Calculated properties

K3LiIrO4 in C2/c, neutral Li vacancy, 36-atom cell, from the pure elements; DFT (r2SCAN); E_form 3.32 eV
MgLaPd in P-62m, neutral Mg-on-La antisite, 27-atom cell; hybrid DFT (HSE06); electronic DOS in a window of about ±0.4 eV centered on the Fermi energy 0.601 states/eV per atom
B2 DyCd; LDA+U; magnetic moment per atom 2.40 μ_B/atom
rocksalt neptunium monotelluride; DFT (r2SCAN) (remark: doubtful: the run may have ended in a false, metastable or unconverged electronic or spin state); magnetic moment per atom 2.21 μ_B/atom